First-principles data

r²SCAN predicts that AlCa2Pt2Zn(011) (Ibam) (top layer Pt, then Ca) has an outward shift δz of outer Pt atoms with respect to mid-slab of -0.34 Å. r²SCAN predicts that CaMn2P2(001) (I4/mmm) (top layer a half-occupied layer of Ca, then P) has an outward shift δz of outer Ca atoms with respect to mid-slab of -0.58 Å. r²SCAN predicts that wurtz-stannite Cu2HgSe4Si(010) (top layer 2 Se, then 2 Cu) has an outward shift δz of outer Se atoms with respect to mid-slab of 0.04 Å. r²SCAN predicts that Co2FeMn(101) (P4/mmm) (top layer a half-occupied layer of Fe, then Co) has an outward shift δz of outer Fe atoms with respect to mid-slab of -0.10 Å. r²SCAN predicts that a (110)-oriented surface of Y2Ti2O7 (yttrium dititanate) (C2/m) (top layer O, then O and Y) has an outward shift δz of outer O atoms with respect to mid-slab of -0.02 Å. r²SCAN predicts that La5Rh2(100) (C2/c) (top layer La, then Rh) has an outward shift δz of outer La atoms with respect to mid-slab of -0.14 Å. r²SCAN gives tetragonal Ge3Nb5(101) (top layer Nb, then Ge) an outward shift δz of outer Nb atoms with respect to mid-slab of -0.39 Å. r²SCAN gives the (1110) surface of Zn5TeSe4 (I-4m2) (ending in Zn5TeSe4 over Zn5TeSe4) an outward shift δz of outer Se atoms with respect to mid-slab of 0.11 Å and an outward shift δz of outer Te atoms with respect to mid-slab of 0.37 Å. r²SCAN predicts that CuKNpS3(010) (Cmcm) (top layer K, then 2 S) has an outward shift δz of outer K atoms with respect to mid-slab of -0.45 Å. r²SCAN+rVV10 predicts that the (11-20) surface of MgHgSe2 (R3m) (ending in MgHgSe2 over MgHgSe2) has an outward shift δz of outer Hg atoms with respect to mid-slab of -0.51 Å and an outward shift δz of outer Mg atoms with respect to mid-slab of -0.55 Å. r²SCAN gives CoPd(010) (Cmcm) (top layer Pd, then Co) an outward shift δz of outer Pd atoms with respect to mid-slab of -0.08 Å. r²SCAN predicts that K4Mo4O16Th(101) (I41/a) (top layer O (out of KO), then K (out of KMo), Mo (out of KMo), 2 O, O, O, K (out of KO) and 2 O) has an outward shift δz of outer O atoms with respect to mid-slab of -0.12 Å.